First-principles data

zinc-blende gallium monoarsenide, tungsten at the gallium position (W<sub>Ga</sub>), charge +1, spin 1, about Td symmetry, nucleus: As with 4 Ga at 2.45 to 2.46 Å, 6.18 Å from the atom with the most spin, mean of 12 alike
functional: HSE06
⁷⁵As nuclear quadrupole coupling constant: 12.4 MHz
η: 0.01
integrated spin magnetization in the atom's Voronoi volume: 0.002 electrons